With SCAN, we obtain for a 2D sheet of MoTe2 an ionisation energy of 5.0 eV.
With GGA-PBE, we obtain for RuCoNi2 (space group F-43m) (on the lattice of FeCoNi2) a DOS within ~0.2 eV of E_F of 1.438 states/eV per atom, a mean Fermi speed of 1.834 10⁵ m/s, a near-E_F spin polarization of 5.16 % and a largest single-site spin moment (m_max) of 1.687 μ_B.